{"formula": "Zn4Ge4SbAs7", "sg": "F-43m", "xc": "r²SCAN", "net spin moment [μB/atom]": 0.0}
{"formula": "Ag2NbO3", "sg": "P21/c", "xc": "r2SCAN+rVV10", "net spin moment [μB/atom]": 0.0}
{"formula": "VCrGe2", "sg": "P4mm", "xc": "r²SCAN", "net spin moment [μB/atom]": 0.3}
{"formula": "BaSrGa2Se5", "sg": "Pbca", "xc": "r²SCAN", "net spin moment [μB/atom]": 0.0}
{"formula": "Co2VO5", "sg": "C2/m", "xc": "r2SCAN+U", "net spin moment [μB/atom]": 0.0}
{"formula": "MoCrC2", "sg": "Pmm2", "xc": "PBEsol", "net spin moment [μB/atom]": 0.0}
{"formula": "Y5C3P", "sg": "C2/m", "xc": "r²SCAN", "remark": "the magnetic order is undecided", "net spin moment [μB/atom]": 0.1}
{"formula": "ordered K0.25Na0.75O2", "sg": "C2/m", "xc": "r2SCANh", "net spin moment [μB/atom]": 0.0}
{"formula": "Ru2VO6", "sg": "Pnnm", "xc": "r2SCAN+U", "net spin moment [μB/atom]": 0.0}
{"formula": "CuNbO4", "sg": "P-1", "xc": "r²SCAN", "net spin moment [μB/atom]": 0.0}
{"formula": "CrAgAl2", "sg": "P4/mmm", "xc": "r²SCAN", "net spin moment [μB/atom]": 0.3}
{"formula": "ZrNb3Fe8", "sg": "P-3m1", "xc": "r²SCAN", "net spin moment [μB/atom]": 1.4}
{"formula": "Ti3V2N5", "sg": "P2/c", "xc": "r²SCAN", "net spin moment [μB/atom]": 0.0}
{"formula": "Ti3Pd8Zn2Sn3", "sg": "Pm-3m", "xc": "r²SCAN", "net spin moment [μB/atom]": 0.0}
{"formula": "Th2ZrNbSb2", "sg": "P-4m2", "xc": "r²SCAN", "net spin moment [μB/atom]": 0.0}
{"formula": "MgHfMn2", "sg": "I4/mmm", "xc": "r²SCAN", "net spin moment [μB/atom]": 0.0}